First-principles data

According to rev-vdW-DF2, a (001)-oriented Pd₂Te surface (#139) (thickness t = 12.3 Å) has a work function φ of 4.70 eV. According to HISS, a (100)-oriented Fe₈Zn surface (#139) (thickness t = 8.4 Å) has a work function φ of 3.49 eV. According to LDA, the (010) surface of La3Ni2Si3 (Cmcm) (10.9 Å film) has a work function φ of 3.26 eV. At the WC level, the (0001) surface of trigonal Te (P3121) (7.9 Å film) shows a work function φ of 5.03 eV. When Te (A8, P3121) is measured, the work function is 4.73 eV (thermionic). According to HSE06, a (100)-oriented PdPtGe surface (#129) (thickness t = 9.6 Å) has a work function φ of 4.80 eV. According to r2SCAN, the (110) surface of Rh4Co (I4/m) (4.2 Å film) has a work function φ of 4.54 eV. According to HSE06, a (100) film of Ti3Ru4Al (about 9 Å thick ({110} on the underlying cubic axes)) (remark: doubtful: this k-mesh is coarse for a metal) has a work function φ of 4.55 eV. According to r2SCAN, a (010) slab of TiPd (≈11-Å-thick layer, indices in the ordered crystal's lattice basis) has a work function φ of 4.19 eV. At the r2SCAN+SOC level, a (110)-oriented ScZr₃Cu₄ surface (#123) (thickness t = 6.8 Å) shows a work function φ of 3.70 eV. At the r2SCAN level, a (001)-oriented SrRhAs surface (#198) (thickness t = 13.0 Å) shows a work function φ of 3.36 eV. At the r2SCAN level, a (100) film of YMnSiN (about 7 Å thick (on the ordered crystal's own axes)) shows a work function φ of 3.74 eV. At the r2SCAN level, the (110) surface of TaMo (P4mm) (4.5 Å film) shows a work function φ of 4.54 eV. According to HSE06, a (001)-oriented SrPd₄Si₂ surface (#136) (thickness t = 3.8 Å) has a work function φ of 3.63 eV. At the vdW-DF3-opt1 level, a (100)-oriented ZrIrCu surface (#63) (thickness t = 8.4 Å) shows a work function φ of 4.58 eV. At the HSE06 level, a (110)-oriented SrSc₄Ni₅ surface (#123) (thickness t = 6.8 Å) shows a work function φ of 3.12 eV. At the r2SCAN level, a (100)-oriented Rh₃In surface (#139) (thickness t = 3.9 Å) shows a work function φ of 4.68 eV. At the HSE06 level, a (112̄0)-oriented TaGe₂ surface (#180) (thickness t = 4.1 Å) shows a work function φ of 4.56 eV. According to PBEsol, a (100)-oriented SrLaGe₄ surface (#119) (thickness t = 11.2 Å) has a work function φ of 3.34 eV. According to r2SCAN, a (112̄0)-oriented Ti₄AlSiN₂ surface (#187) (thickness t = 5.9 Å) has a work function φ of 3.53 eV. At the HSE06 level, a (101)-oriented L10 VPt surface (thickness t = 15.4 Å) shows a work function φ of 4.94 eV. At the HISS level, the (110) surface of ScV4Ru5 (P4/mmm) (8.5 Å film) shows a work function φ of 4.67 eV. According to r2SCAN+SOC, a (110)-oriented HfTiMoCu surface (#99) (thickness t = 9.1 Å) has a work function φ of 4.39 eV. According to vdW-DF-C09, a two-dimensional (2D) nanosheet of TaMo₃S₄Se₄ (remark: doubtful) has a work function φ of 5.60 eV. At the r2SCAN+SOC level, the (100) surface of Ta2Ge (Pnma) (6.8 Å film) shows a work function φ of 3.48 eV. At the HSE06 level, a (100)-oriented TaNbNi surface (#70) (thickness t = 7.5 Å) shows a work function φ of 4.33 eV. According to BEEF-vdW, a (100) slab of YFe₄Ge₂ (ca. 7 Å thick, outermost germanium exchanged for silicon) has a work function φ of 4.72 eV. According to r2SCAN+SOC, a (100)-oriented LaPtBN surface (#129) (thickness t = 7.6 Å) has a work function φ of 3.01 eV. At the HSEsol+SOC level, a (100)-oriented perovskite NaOsO₃ surface (thickness t = 8.0 Å) shows a work function φ of 5.03 eV. According to BEEF-vdW, a (100)-oriented Lu₂Cu₂In surface (#127) (thickness t = 10.9 Å) has a work function φ of 3.50 eV. At the r2SCAN+D3(BJ) level, a (112̄0)-oriented corundum-type V₂O₃ surface (#167) (thickness t = 9.5 Å) shows a work function φ of 4.08 eV. Experimentally, V2O3 (R-3c) has a work function of 4.9 eV (average for clean surface). At the HSE12s level, a (001)-oriented Ti₃MoC₃ surface (#63) (thickness t = 6.4 Å) shows a work function φ of 4.11 eV. According to r2SCAN+rVV10, a (010)-oriented MnCr₂TaO₈ surface (#65) (thickness t = 9.6 Å) (remark: not the ground state) has a work function φ of 6.55 eV.